Relaxed structures from a DFT study of S on P's site at the P core of the 30° Shockley partial in GaP (F-43m)

They can include metastable forms and reference structures, such as a clean host or a free molecule. Learned potentials proposed many of the starting structures, and made any amorphous part.

The defect in the dipole's cell (Ga288P287S, charge +1), relaxed in r2SCAN:
576
Lattice="20.6184 -18.908 0.9328 19.5518 18.908 -0.8187 0 0 15.4207" pbc="T T T"
P 12.016 9.048 -0.342
Ga 27.62 9.826 -0.278
P 16.534 5.896 -0.172
Ga 25.441 6.669 -0.197
P 18.74 9.032 -0.156
P 25.41 9.028 -0.202
Ga 14.264 9.826 -0.222
Ga 20.968 9.812 -0.152
P 14.286 12.19 -0.197
P 21.07 2.74 -0.065
Ga 16.6 3.541 -0.106
Ga 23.288 3.528 -0.091
P 23.223 5.886 -0.145
Ga 18.768 6.674 -0.142
P 20.967 12.173 -0.119
Ga 16.529 12.97 -0.127
Ga 23.187 12.952 -0.148
P 23.205 15.316 -0.077
Ga 21.181 0.383 0.046
P 16.591 15.331 -0.044
Ga 18.83 16.131 -0.02
P 12.469 -0.441 0.143
Ga 14.629 0.396 0.056
Ga 25.828 -2.747 0.23
Ga 12.495 -2.811 0.28
P 28.168 -6.672 0.39
P 30.426 -3.45 0.389
Ga 10.315 -6.061 0.452
Ga 30.408 -5.835 0.482
P 10.345 -3.741 0.457
P 8.068 -6.738 0.568
Ga 5.857 -2.807 0.677
Ga 32.694 -2.701 0.826
P 5.886 -0.416 0.792
Ga 3.734 0.41 0.918
P 39.642 -0.408 1.056
Ga 37.436 0.395 1.116
Ga 6.259 3.555 1.14
P 32.868 -0.356 1.227
P 4.029 2.761 1.156
P 6.386 5.895 1.332
Ga 33.164 3.603 1.44
P 33.199 5.952 1.476
Ga 8.642 6.665 1.493
P 9.22 -0.596 1.613
P 10.977 2.691 1.626
P 30.953 2.885 1.608
Ga 28.758 6.727 1.609
P 28.742 9.075 1.63
Ga 10.896 9.861 1.56
Ga 13.222 3.535 1.74
P 13.163 5.894 1.662
P 26.559 5.9 1.722
Ga 15.407 6.68 1.742
P 15.386 9.04 1.719
Ga 24.301 9.808 1.734
P 17.725 2.746 1.843
P 24.406 2.745 1.84
Ga 26.616 3.537 1.776
P 19.885 5.888 1.793
Ga 22.111 6.669 1.783
P 22.079 9.028 1.772
Ga 17.625 9.82 1.77
P 17.636 12.181 1.803
P 24.293 12.168 1.762
Ga 19.867 12.966 1.819
P 28.887 -0.392 1.883
Ga 24.536 0.386 1.937
Ga 19.951 3.529 1.851
P 19.915 15.329 1.9
Ga 22.139 16.123 1.881
P 15.651 -0.4 2.035
P 22.323 -0.405 1.974
Ga 11.317 0.369 2.004
Ga 17.864 0.391 1.993
P 18.009 -16.143 2.119
Ga 20.228 -15.342 2.087
P 20.233 -3.544 2.108
Ga 15.78 -2.76 2.135
Ga 22.458 -2.761 2.11
P 20.292 -12.982 2.163
Ga 15.861 -12.182 2.221
Ga 22.517 -12.192 2.171
P 15.866 -9.826 2.245
P 22.547 -9.833 2.202
Ga 24.781 -9.05 2.245
Ga 18.085 -9.043 2.203
P 18.066 -6.685 2.188
P 24.777 -6.69 2.22
Ga 20.289 -5.902 2.172
P 13.573 -3.562 2.223
P 26.973 -3.537 2.199
Ga 29.205 -2.71 2.239
Ga 30.94 0.627 2.241
Ga 13.612 -5.924 2.263
Ga 27.014 -5.897 2.29
Ga 9.189 -2.898 2.311
P 29.278 -9.866 2.395
Ga 11.417 -9.078 2.37
P 11.404 -6.725 2.398
P 31.533 -6.668 2.444
Ga 6.956 -5.968 2.508
P 6.973 -3.609 2.553
Ga 7.199 0.307 2.602
Ga 33.786 -5.911 2.652
P 33.838 -3.549 2.735
Ga 36.103 -2.778 2.825
P 2.727 -0.412 2.858
Ga 0.527 0.401 2.915
P 36.338 -0.419 3.026
Ga 34.144 0.362 3.124
S 7.489 2.705 3.125
P 34.248 2.753 3.325
Ga 32.095 6.72 3.424
Ga 9.906 3.493 3.519
Ga 29.886 3.695 3.547
P 9.769 5.852 3.468
P 29.857 6.019 3.538
P 12.015 9.046 3.516
Ga 12.03 6.671 3.568
Ga 14.263 9.83 3.635
Ga 27.632 9.831 3.575
P 14.354 2.741 3.707
P 27.727 2.756 3.697
P 16.531 5.89 3.684
P 23.23 5.889 3.708
Ga 18.767 6.673 3.714
Ga 25.447 6.679 3.655
P 18.743 9.033 3.699
P 25.416 9.038 3.652
Ga 20.972 9.817 3.704
P 14.278 12.195 3.661
P 20.981 12.182 3.735
Ga 16.521 12.971 3.733
Ga 23.206 12.967 3.707
Ga 27.802 0.373 3.826
P 21.076 2.743 3.787
Ga 16.596 3.531 3.751
Ga 23.291 3.529 3.762
P 16.574 15.332 3.821
P 23.259 15.338 3.776
Ga 18.811 16.129 3.84
P 19.004 -0.402 3.912
P 25.605 -0.406 3.904
Ga 14.483 0.39 3.936
Ga 21.212 0.386 3.892
P 21.327 -16.138 4.01
Ga 23.553 -15.326 4.022
Ga 19.116 -2.76 4.027
P 12.236 -0.42 4.045
Ga 16.901 -15.348 4.064
P 16.959 -12.983 4.132
P 23.632 -12.973 4.105
Ga 19.178 -12.193 4.099
P 19.196 -9.832 4.128
Ga 21.422 -9.046 4.126
P 21.409 -6.688 4.109
Ga 16.953 -5.907 4.117
Ga 23.641 -5.908 4.133
P 23.587 -3.55 4.061
P 16.901 -3.549 4.058
Ga 12.443 -2.778 4.139
Ga 25.817 -2.756 4.093
Ga 25.866 -12.19 4.168
P 25.914 -9.83 4.187
Ga 14.757 -9.052 4.184
P 14.738 -6.696 4.176
P 28.172 -6.667 4.244
P 30.441 -3.445 4.239
P 12.545 -9.844 4.266
Ga 28.159 -9.042 4.294
Ga 10.261 -5.907 4.314
Ga 30.414 -5.831 4.334
P 10.222 -3.511 4.327
P 8.061 -6.719 4.423
Ga 5.939 -2.794 4.526
P 6.194 -0.405 4.629
Ga 32.731 -2.732 4.668
Ga 3.934 0.392 4.742
Ga 31.009 0.624 4.722
P 39.578 -0.409 4.93
Ga 37.376 0.399 5
P 4.09 2.758 4.986
P 33.061 -0.413 5.072
Ga 6.309 3.576 5.13
P 6.4 5.921 5.157
Ga 33.185 3.608 5.276
P 33.207 5.956 5.332
P 30.989 2.87 5.425
Ga 8.653 6.679 5.368
Ga 10.899 9.868 5.418
P 10.958 2.668 5.536
P 13.156 5.88 5.525
Ga 28.753 6.735 5.489
P 28.74 9.08 5.493
Ga 13.219 3.515 5.607
Ga 26.607 3.542 5.612
P 19.888 5.888 5.647
P 26.555 5.904 5.577
Ga 15.403 6.673 5.597
Ga 22.112 6.668 5.636
P 15.385 9.035 5.572
P 22.079 9.027 5.627
Ga 17.625 9.817 5.623
Ga 24.299 9.805 5.59
P 24.289 12.163 5.624
P 29.066 -0.342 5.728
P 17.731 2.747 5.695
P 24.399 2.745 5.696
Ga 19.956 3.53 5.704
P 17.64 12.179 5.654
Ga 19.871 12.967 5.67
P 19.925 15.331 5.743
Ga 22.15 16.133 5.72
P 15.674 -0.406 5.834
P 22.301 -0.407 5.845
Ga 17.881 0.391 5.814
Ga 24.504 0.386 5.818
Ga 20.218 -15.339 5.947
P 17.996 -16.141 5.979
P 20.288 -12.979 6.02
Ga 22.513 -12.183 6.034
P 18.064 -6.684 6.049
Ga 20.287 -5.903 6.031
P 13.576 -3.567 6.046
P 20.23 -3.545 5.97
Ga 15.782 -2.765 5.974
Ga 22.453 -2.763 5.97
Ga 15.866 -12.179 6.075
P 15.867 -9.823 6.105
P 22.547 -9.825 6.058
Ga 18.086 -9.042 6.061
Ga 24.783 -9.043 6.104
P 24.785 -6.681 6.075
Ga 13.617 -5.928 6.104
Ga 27.024 -5.883 6.144
P 26.996 -3.519 6.051
Ga 29.234 -2.677 6.087
Ga 11.183 0.347 6.05
P 29.283 -9.857 6.248
Ga 11.418 -9.081 6.193
P 11.407 -6.73 6.19
P 31.532 -6.663 6.301
Ga 6.949 -5.973 6.374
P 6.949 -3.62 6.449
Ga 9.159 -2.894 6.377
Ga 33.783 -5.906 6.518
P 33.827 -3.544 6.613
P 2.768 -0.401 6.646
Ga 36.087 -2.765 6.692
Ga 0.559 0.403 6.719
Ga 7.095 0.408 6.687
P 36.269 -0.402 6.923
Ga 34.057 0.421 7.047
P 7.476 2.736 7.006
P 9.162 -0.599 7.064
P 34.236 2.786 7.192
P 9.772 5.857 7.327
Ga 32.087 6.726 7.278
Ga 9.769 3.482 7.367
Ga 29.893 3.591 7.382
P 29.872 5.95 7.384
Ga 12.02 6.677 7.425
P 12.018 9.051 7.37
Ga 27.62 9.828 7.432
P 27.709 2.772 7.542
P 16.537 5.898 7.539
Ga 25.441 6.67 7.513
P 25.41 9.028 7.508
Ga 14.266 9.828 7.49
P 14.288 12.192 7.513
Ga 27.88 0.42 7.619
P 14.379 2.742 7.564
P 21.071 2.741 7.645
Ga 16.607 3.542 7.604
Ga 23.288 3.528 7.619
P 23.223 5.887 7.566
Ga 18.77 6.675 7.568
P 18.741 9.034 7.555
Ga 20.969 9.814 7.559
P 20.969 12.175 7.592
Ga 16.53 12.971 7.584
Ga 23.189 12.956 7.563
P 23.211 15.319 7.634
P 25.666 -0.394 7.731
P 16.592 15.332 7.666
Ga 18.833 16.132 7.69
P 18.966 -0.4 7.776
Ga 14.633 0.396 7.767
Ga 21.182 0.383 7.757
P 21.345 -16.138 7.851
Ga 16.901 -15.343 7.927
Ga 23.578 -15.336 7.868
P 16.884 -3.543 7.916
P 23.597 -3.544 7.914
Ga 19.102 -2.758 7.884
Ga 25.828 -2.747 7.941
P 12.478 -0.444 7.858
P 16.959 -12.98 7.99
P 23.643 -12.978 7.95
Ga 19.179 -12.192 7.958
Ga 25.881 -12.201 8.028
P 19.2 -9.831 7.984
P 25.917 -9.836 8.04
Ga 14.746 -9.049 8.04
Ga 21.425 -9.044 7.984
P 14.722 -6.69 8.034
P 21.415 -6.685 7.964
Ga 16.941 -5.904 7.974
Ga 23.646 -5.903 7.988
Ga 12.495 -2.813 7.991
P 12.525 -9.824 8.122
P 28.169 -6.668 8.1
P 30.427 -3.448 8.099
Ga 28.159 -9.043 8.152
Ga 10.315 -6.063 8.161
Ga 30.409 -5.833 8.193
P 10.347 -3.746 8.168
P 8.068 -6.737 8.277
Ga 5.862 -2.793 8.394
Ga 32.694 -2.7 8.536
P 5.908 -0.411 8.526
Ga 3.758 0.425 8.634
P 39.645 -0.406 8.765
Ga 37.439 0.396 8.825
P 32.868 -0.355 8.937
P 4.061 2.773 8.863
Ga 6.324 3.549 8.932
P 6.387 5.908 9.03
Ga 33.163 3.603 9.15
P 33.199 5.953 9.186
Ga 8.64 6.673 9.218
P 9.217 -0.604 9.327
P 10.989 2.699 9.344
P 30.953 2.886 9.318
Ga 28.758 6.728 9.319
P 28.742 9.075 9.339
Ga 10.897 9.866 9.273
Ga 13.219 3.536 9.45
P 13.165 5.895 9.374
P 26.559 5.9 9.432
P 15.388 9.042 9.43
Ga 24.3 9.808 9.445
Ga 26.615 3.537 9.486
P 19.886 5.888 9.504
Ga 15.407 6.681 9.452
Ga 22.111 6.669 9.494
P 22.08 9.028 9.483
Ga 17.625 9.821 9.48
P 17.637 12.183 9.513
P 24.294 12.167 9.473
Ga 19.867 12.968 9.53
P 28.887 -0.392 9.593
Ga 24.536 0.386 9.648
P 17.725 2.747 9.555
P 24.406 2.745 9.55
Ga 19.951 3.53 9.562
P 19.917 15.33 9.609
Ga 22.142 16.127 9.59
P 15.652 -0.4 9.748
P 22.323 -0.405 9.685
Ga 11.307 0.373 9.708
Ga 17.864 0.392 9.704
P 18.013 -16.143 9.828
Ga 20.234 -15.342 9.797
P 20.233 -3.544 9.819
Ga 15.779 -2.759 9.846
Ga 22.458 -2.762 9.821
P 20.295 -12.982 9.873
Ga 15.861 -12.181 9.931
Ga 22.522 -12.194 9.886
P 22.549 -9.834 9.913
Ga 18.085 -9.043 9.914
P 18.066 -6.685 9.899
P 24.778 -6.69 9.931
Ga 20.289 -5.902 9.883
P 13.573 -3.562 9.935
P 26.974 -3.536 9.91
Ga 29.206 -2.709 9.95
P 15.866 -9.825 9.956
Ga 24.783 -9.05 9.958
Ga 13.612 -5.923 9.975
Ga 27.014 -5.895 10.001
Ga 9.19 -2.894 10.018
Ga 30.94 0.628 9.951
P 29.281 -9.859 10.105
Ga 11.417 -9.077 10.081
P 11.403 -6.726 10.109
P 31.534 -6.665 10.155
Ga 6.955 -5.964 10.218
P 6.974 -3.61 10.267
Ga 7.218 0.388 10.333
Ga 33.787 -5.909 10.363
P 33.839 -3.548 10.445
Ga 36.104 -2.777 10.534
P 2.732 -0.409 10.565
Ga 0.532 0.403 10.624
P 36.339 -0.418 10.734
Ga 34.145 0.363 10.833
P 7.501 2.708 10.842
P 34.249 2.754 11.034
Ga 32.095 6.721 11.134
Ga 9.779 3.452 11.193
P 9.776 5.839 11.173
P 29.857 6.019 11.248
P 12.017 9.046 11.225
Ga 29.886 3.695 11.257
Ga 12.017 6.67 11.275
Ga 14.261 9.831 11.345
Ga 27.631 9.831 11.285
P 14.35 2.743 11.418
P 27.727 2.756 11.407
P 16.53 5.89 11.395
P 23.229 5.889 11.419
Ga 18.765 6.672 11.424
Ga 25.447 6.679 11.365
P 18.741 9.032 11.409
P 25.416 9.038 11.362
Ga 20.971 9.816 11.414
P 14.278 12.197 11.371
P 20.979 12.179 11.445
Ga 16.521 12.971 11.443
Ga 23.203 12.965 11.417
Ga 27.802 0.373 11.537
P 21.075 2.743 11.498
Ga 16.591 3.531 11.462
Ga 23.29 3.529 11.472
P 16.574 15.332 11.531
P 23.255 15.332 11.485
Ga 18.811 16.129 11.549
P 19.003 -0.402 11.624
P 25.605 -0.406 11.615
Ga 14.477 0.392 11.645
Ga 21.211 0.386 11.603
P 21.333 -16.138 11.718
Ga 23.566 -15.337 11.729
Ga 19.115 -2.759 11.738
Ga 16.903 -15.348 11.773
P 16.961 -12.983 11.842
P 23.639 -12.979 11.815
Ga 19.18 -12.194 11.809
P 19.197 -9.832 11.838
Ga 21.424 -9.047 11.837
P 21.41 -6.689 11.82
Ga 16.952 -5.906 11.828
Ga 23.642 -5.909 11.845
P 23.588 -3.551 11.772
P 16.901 -3.548 11.769
Ga 12.44 -2.773 11.849
Ga 25.818 -2.756 11.804
P 12.232 -0.417 11.752
Ga 25.879 -12.196 11.881
P 25.916 -9.833 11.899
Ga 14.757 -9.051 11.895
P 14.737 -6.696 11.887
P 30.442 -3.444 11.949
P 12.545 -9.844 11.977
Ga 28.159 -9.04 12.005
P 28.172 -6.665 11.954
Ga 10.26 -5.905 12.025
Ga 30.414 -5.83 12.045
P 10.221 -3.511 12.037
P 8.06 -6.721 12.133
Ga 5.932 -2.796 12.24
P 6.183 -0.425 12.33
Ga 32.732 -2.732 12.379
Ga 31.01 0.624 12.432
Ga 3.936 0.394 12.453
P 39.577 -0.409 12.636
Ga 37.376 0.399 12.709
P 4.087 2.757 12.707
P 33.061 -0.412 12.782
Ga 6.338 3.534 12.762
P 6.395 5.897 12.873
Ga 33.185 3.608 12.985
P 33.207 5.956 13.042
P 30.989 2.87 13.135
Ga 8.643 6.67 13.057
Ga 10.896 9.866 13.125
P 10.941 2.675 13.221
P 13.152 5.878 13.231
Ga 28.753 6.735 13.199
P 28.74 9.08 13.203
Ga 13.196 3.512 13.312
Ga 26.607 3.542 13.322
P 26.555 5.904 13.288
Ga 15.397 6.671 13.306
Ga 22.111 6.667 13.346
P 15.383 9.034 13.282
P 22.078 9.026 13.337
Ga 17.622 9.816 13.333
Ga 24.299 9.803 13.3
P 24.288 12.161 13.333
P 29.066 -0.342 13.439
P 17.727 2.747 13.406
P 24.399 2.745 13.406
Ga 19.953 3.529 13.415
P 19.886 5.887 13.358
P 17.638 12.177 13.364
Ga 19.868 12.965 13.38
Ga 22.145 16.128 13.427
P 15.67 -0.405 13.544
Ga 17.877 0.391 13.525
Ga 24.504 0.386 13.528
P 19.92 15.328 13.454
P 22.301 -0.408 13.555
P 17.996 -16.141 13.688
Ga 20.218 -15.34 13.653
P 20.289 -12.98 13.73
Ga 22.517 -12.187 13.739
Ga 20.287 -5.903 13.741
P 20.23 -3.546 13.68
Ga 15.781 -2.763 13.685
Ga 22.453 -2.763 13.68
Ga 15.866 -12.179 13.785
P 15.868 -9.823 13.815
P 22.549 -9.829 13.768
Ga 18.086 -9.043 13.771
Ga 24.786 -9.048 13.815
P 18.064 -6.685 13.759
P 24.786 -6.685 13.788
Ga 13.616 -5.926 13.814
P 13.575 -3.566 13.756
P 26.996 -3.519 13.762
Ga 29.234 -2.677 13.798
Ga 11.179 0.366 13.753
Ga 11.417 -9.079 13.904
P 11.406 -6.728 13.902
Ga 27.024 -5.885 13.855
P 29.281 -9.862 13.956
P 31.531 -6.664 14.011
Ga 6.949 -5.978 14.085
Ga 9.157 -2.892 14.085
Ga 33.782 -5.907 14.228
P 6.949 -3.627 14.158
P 33.826 -3.544 14.324
P 2.756 -0.406 14.349
Ga 36.087 -2.766 14.402
Ga 0.552 0.401 14.429
Ga 7.083 0.398 14.375
P 36.269 -0.402 14.633
P 7.468 2.727 14.722
P 9.155 -0.594 14.769
Ga 34.057 0.421 14.757
P 34.236 2.785 14.902
P 9.769 5.853 15.026
Ga 32.088 6.726 14.988
Ga 9.757 3.479 15.056
Ga 29.893 3.591 15.092
P 29.873 5.95 15.094
Ga 12.016 6.674 15.129
Ga 27.88 0.419 15.33
P 14.369 2.742 15.27
P 27.709 2.772 15.252
P 25.666 -0.394 15.441
P 18.965 -0.401 15.486
P 21.334 -16.141 15.564
Ga 16.901 -15.344 15.636
Ga 23.564 -15.34 15.56
P 16.884 -3.544 15.626
P 23.597 -3.544 15.624
Ga 19.102 -2.758 15.594
P 16.959 -12.981 15.7
P 23.64 -12.983 15.662
Ga 19.179 -12.192 15.666
Ga 25.882 -12.213 15.725
P 19.2 -9.832 15.694
Ga 21.425 -9.045 15.692
P 14.722 -6.69 15.744
P 21.415 -6.686 15.674
Ga 16.941 -5.904 15.684
Ga 23.646 -5.903 15.697
P 12.525 -9.825 15.832
P 25.918 -9.846 15.755
Ga 14.746 -9.049 15.75
Ga 28.158 -9.048 15.858
